Calculated properties

crystal & space group & system & method & remark & result \\
\hline
VGaO3 & Cmcm & (110) surface, 9.0 Å film & BEEF-vdW & not the ground state & electron affinity 4.94 eV \\
Ca-Nb-Rh compound CaNbRh$_{2}$ & P4/mmm, #123 & - & MACE-MPA-0 (machine-learned potential) & - & volume 18.6 Å3/atom \\
yttrium zirconium tantalum nitride Y$_{3}$Zr$_{3}$TaN$_{8}$ & R-3m, #166 & neutral interstitial tantalum, 60-atom cell & r²SCAN+SOC & - & mean density of states in a window of roughly ±0.4 eV centred on E$_{F}$ 0.202 states/eV per atom \\
scandium platinum aluminum germanide Sc$_{2}$Pt$_{4}$AlGe & Amm2, #38 & (010) slab, 8.8 Å film & DFT (r2SCAN) & - & average nearest-neighbor distance 2.565 Å; film thickness (nucleus to nucleus) 7.561 Å; minimum atomic pair distance r$_{min}$ 2.435 Å \\
W2ReS5Se & Cm, monoclinic & - & r²SCAN+D3(BJ) & - & cell length a 16.79 Å; length of lattice vector b 3.172 Å; c-axis length 6.456 Å; density 7.981 g/cm3; average nearest-neighbor distance 2.397 Å; β (conventional cell) 106.3 degrees \\
Ti-Rh-Au compound TiRh$_{6}$Au$_{2}$ & Immm, #71 & - & DFT (r2SCAN) & doubtful & alloy formation enthalpy from the I4/mmm parent compounds TiRh$_{8}$ and TiAu$_{8}$ 22.59 meV atom⁻¹ \\
Ta-W-Mo compound TaW$_{4}$Mo & P2$_{1}$/m, #11 & - & DFT (LDA) & - & mean density of states in a window of roughly ±0.4 eV centred on E$_{F}$ 0.440 states/eV per atom \\
lithium yttrium copper phosphide LiYCu$_{2}$P$_{2}$ & - & (10-10) surface slab, about 14 Å thick, with Ag for the outermost Cu & hybrid DFT (HSE06) & - & theoretical band gap 0.00 eV \\